First-principles data

a free-standing (0001) film of 7 cation layers cut from α (corundum, R-3c) Al2O3, indexed on a 4.8 × 4.8 × 13.0 Å cell, 2×2 cell, bare, doped with 2 N for O and 1 O vacancy per 78 Å² cell, dopants in the outermost cation layer; r2SCAN+rVV10 (remark: not checked against measurements); mean number of cations bound to N 4; mean distance from N to its bonded neighbours 1.900 Å; average Bader charge of N -2.33 e; shortest interatomic distance d(N–N) 3.60 Å; nearest oxygen vacancy–nitrogen distance 2.32 Å; avg. bond-vector change (far from dopants) 0.00 Å